First-principles data

Crystal & System & Functional & Remark & Lower limit of log10 of the uptake-rate ratio W(110)/HfO2 at 150 °C & Lower limit of log10 of the uptake-rate ratio W(110)/HfO2 at 250 °C & Upper end of the range of log10(rate on W(110) / rate on HfO2) for uptake at 150 °C & Upper end of the range of log10(rate on W(110) / rate on HfO2) for uptake at 250 °C \\
\hline
bare tungsten(110) versus amorphous HfO2, OH coverage 6.7 nm⁻² & initial uptake of tetrakis(dimethylamido)hafnium after the inhibitor methanesulfonic acid (100 Pa; a full layer wherever it stays), partial pressure of the precursor: 10 Pa & transition-state theory on r2SCAN+rVV10 (no better than guessing on published processes) & this method missed its lab check on sticking probabilities; first steps on ideal surfaces, not a film's selectivity; one patch of a glass that a learned potential made; the limits are for a further step that takes 1 s or no time; this approach missed its lab check on selectivity; uptake on HfO2 is rough; uptake on W(110) is rough & -29.4 & -23.7 & 1.8 & 1.6 \\